crystal  space group  system  functional  result
YAu2Ga2  P4/nmm  -  SevenNet-0 (machine-learned potential)  min. optical phonon freq. at Γ (imag. as negative) 24.33 cm⁻¹
Ga4AlAs5  I-4  +0.5% biaxial strain in the (001) plane  GFN1-xTB (tight binding)  min. optical phonon freq. at Γ (imag. as negative) 73.19 cm⁻¹
C26H28N4O2  P21/c  -  rVV10  min. optical phonon freq. at Γ (imag. as negative) 29.28 cm⁻¹
AgAu4Sn  F-43m  -  DFT (r2SCAN)  min. optical phonon freq. at Γ (imag. as negative) -53.13 cm⁻¹
TaNb2W4Ru  R-3m  -  DFT (PBEsol)  min. optical phonon freq. at Γ (imag. as negative) 117.2 cm⁻¹
Sc2Cu2Al  Immm  -  DFT (PBEsol)  min. optical phonon freq. at Γ (imag. as negative) 117.2 cm⁻¹
AgNa2Cl3  P-3m1  -  DFT (PBEsol)  min. optical phonon freq. at Γ (imag. as negative) 66.33 cm⁻¹; average high-frequency dielectric constant 3.208; static refractive index n(0) averaged over directions 1.791; refractive index difference ne − no -0.070
C7H3F2N  P21/m  at 1 GPa  rVV10  min. optical phonon freq. at Γ (imag. as negative) 43.34 cm⁻¹
CoFe4Ni3  C2  -  PET-OMat-S (machine-learned potential)  min. optical phonon freq. at Γ (imag. as negative) 109.2 cm⁻¹
LuScTe2  P-3m1  -  PET-OMat-S (machine-learned potential)  min. optical phonon freq. at Γ (imag. as negative) 31.00 cm⁻¹
Zn3PbHg2S6  P1  -  DFT (PBEsol)  min. optical phonon freq. at Γ (imag. as negative) 31.74 cm⁻¹
YNbS4  C2/c  -  MACE-MPA-0 (machine-learned potential)  min. optical phonon freq. at Γ (imag. as negative) 57.41 cm⁻¹
MgZn3SeTe3  Amm2  -  PET-OMat-S (machine-learned potential)  min. optical phonon freq. at Γ (imag. as negative) 37.10 cm⁻¹
Mg3Zn2Se2Te3  Imm2  -  PET-OMat-S (machine-learned potential)  min. optical phonon freq. at Γ (imag. as negative) 36.71 cm⁻¹
OsNiF6  R-3  -  MACE-MPA-0 (machine-learned potential)  min. optical phonon freq. at Γ (imag. as negative) 134.2 cm⁻¹
Sn4TeS7  P3m1  -1.5% biaxial strain in the (0001) plane  r2SCAN+D3(BJ)  min. optical phonon freq. at Γ (imag. as negative) 70.88 cm⁻¹